We ran RPBE on a C dangling bond (backed by three Si, a C adatom over a second-layer C) near the interface of SiO2 on the polar faces of 4H-SiC (0.5 Å into the amorphous SiO2 from interface 1, the Si face, (0001), of 4H-SiC against SiO2, total charge 0, reaction: C• + H2 → C-H + H) (remark: one path at one site in one model; the released atom ends up bonded, not free; the same calculation in HSE06 missed its lab check) and found that its energy of the initial state relative to the neutral dangling bond alone and H2 in the gas is 0.31 eV, its energy of the transition state relative to the neutral dangling bond alone and H2 in the gas is 0.84 eV, its energy of the final state relative to the neutral dangling bond alone and H2 in the gas is -1.53 eV and its reaction energy from separated reactants to separated products is 0.13 eV.